We ran HSE06 with spin-orbit coupling where it matters, over all directions on InAsO3 in R3m and found that its effective mass of electrons is 0.47 mₑ. When the (30-31) YRh5 surface in #191 is calculated with r2SCAN, the E_vac − E_F is 4.30 eV. We ran r2SCAN+rVV10 on the (312) surface of Gd4PbSb2 in I-42d and found that its surface formation energy is 1.18 J m-2. When the neutral point defect V_{La} in La2ZrS5 in #62 is calculated with r2SCAN, the total magnetic moment change ΔM upon vacancy formation is 0.00 μB. When Ca3Sn2O7 in #36 is calculated with r2SCAN, the optical dielectric constant is 3.74, the min ω_opt(Γ) is 96 cm⁻¹ and the highest zone-centre vibrational frequency including the LO shift is 712 cm⁻¹. When the (001) Sr2LaSbO6 surface in #14 is calculated with band alignment (HSE06, as a correction to r2SCAN) (remark: edges about 1.0 eV deeper on a face of like energy), the HSE06 conduction band offset relative to GaN is 3.15 eV, the hole barrier height Φ_h from GaN (HSE06) is -0.76 eV and the limiting energy barrier from GaN at the lowest-energy facet with the HSE06 hybrid functional is -0.76 eV. We ran harmonic phonons (r2SCAN, with PBEsol+U's Born charges) on FeGa7Al24N32 in #8 (element: Fe) and found that its single-axis r.m.s. atomic displacement √⟨u²⟩ of Fe at T = 0 K (r2SCAN meta-GGA) is 0.0371 Å and its single-axis r.m.s. atomic displacement √⟨u²⟩ of Fe at T = 298 K (r2SCAN meta-GGA) is 0.058 Å. We ran r2SCAN on the (10-1) Zr6C5 surface in #12 and found that its E_vac − E_F is 3.40 eV.